Calculations on a surface O atom (bonded to 3 Al, and to W of the adsorbate; level with the adsorbate-free surface's top heavy atom; one of 2 alike) beside reacted WF6 (split into F4W (on Al and O) and 2 × F (on Al)) on Al2O3(0001) (α phase, clean surface) (adsorbed at an areal density of 0.73/nm²) with r2SCAN+rVV10 (remark: other products may be lower) yield a shortest bond length O-Al of 1.94 Å, a longest bond length O-Al of 2.12 Å and a bond length O-W (to the adsorbate) of 2.06 Å.